DFT results

| Compound | Space group | Case | Method | Result |
|---|---|---|---|---|
| monoclinic CuBeGaSe$_3$ | #8 | - | r2SCAN meta-GGA | density 5.20 g/cm³; energy above competing phases 27 meV/atom; cohesive energy 3.69 eV/atom |
| rhombohedral CsMg(BF$_4$)$_3$ | #148 | - | r2SCAN meta-GGA | density 2.52 g/cm³; energy above competing phases 9 meV/atom; cohesive energy 5.12 eV/atom |
| luzonite-type InGa$_3$P$_4$ | - | - | r2SCAN meta-GGA | density 4.31 g/cm³; energy above competing phases 25 meV/atom; cohesive energy 3.52 eV/atom |
| triclinic Na$_2$Cd$_{12}$Se$_2$S$_{13}$ | #1 | - | r²SCAN+rVV10 | density 4.57 g/cm³; energy above competing phases 31 meV/atom; cohesive energy 2.96 eV/atom |
| orthorhombic TiSnO$_4$ | #65 | - | r²SCAN+rVV10 | density 5.71 g/cm³; cohesive energy 5.94 eV/atom |
| rhombohedral Al$_2$RuVO$_6$ | #155 | - | r²SCAN+U | density 5.32 g/cm³; energy above competing phases 93 meV/atom |
| tetragonal Ba$_2$Y$_2$S$_5$ | #139 | - | r2SCAN meta-GGA | density 3.72 g/cm³; energy above competing phases 331 meV/atom; cohesive energy 5.15 eV/atom |
| monoclinic HfSi$_2$N$_4$ | #15 | - | r2SCAN meta-GGA | density 6.37 g/cm³; cohesive energy 6.33 eV/atom |
| orthorhombic LiTi$_2$WN$_5$ | #36 | spin-unpolarized | r2SCAN meta-GGA | density 6.19 g/cm³; cohesive energy 5.92 eV/atom |
| monoclinic SnSi | #15 | spin-unpolarized | r²SCAN+rVV10 | density 4.43 g/cm³; cohesive energy 4.10 eV/atom; states at Fermi level 0.002 per eV per atom |
| tetragonal FeZn | #123 | - | r2SCAN meta-GGA | density 8.04 g/cm³; energy above competing phases 10 meV/atom; cohesive energy 3.08 eV/atom; states at Fermi level 0.40 per eV per atom |
| YScHfO5 | Cc | - | r2SCAN meta-GGA | density 6.30 g/cm³; cohesive energy 7.30 eV/atom |
| WP2Se7 | P1 | - | r²SCAN+rVV10 | density 5.16 g/cm³; energy above competing phases 55 meV/atom; cohesive energy 3.61 eV/atom |
| monoclinic AuCrSnTe$_5$ | #6 | - | r²SCAN+rVV10 | density 7.22 g/cm³; energy above competing phases 36 meV/atom; cohesive energy 3.17 eV/atom; states at Fermi level 0.29 per eV per atom |
| 6H hexagonal perovskite BaOsO$_3$ | - | - | r2SCAN meta-GGA | density 9.28 g/cm³; energy above competing phases 61 meV/atom; cohesive energy 5.67 eV/atom; states at Fermi level 0.35 per eV per atom |
| Sn2VO3(BO3) | Pc | - | r²SCAN+rVV10 | density 5.63 g/cm³; energy above competing phases 53 meV/atom; cohesive energy 5.70 eV/atom; states at Fermi level 0.19 per eV per atom |